Calculated properties

Y11W12SbO48 (Cm)
functional: r²SCAN+U
magnetic moment: 0.00 μB per atom

KTa4C3N2 (R-3m, rhombohedral)
functional: r²SCAN
density: 11.33 g/cm³
energy above competing phases: 50 meV/atom
cohesive energy: 7.29 eV/atom
states at Fermi level: 0.27 per eV per atom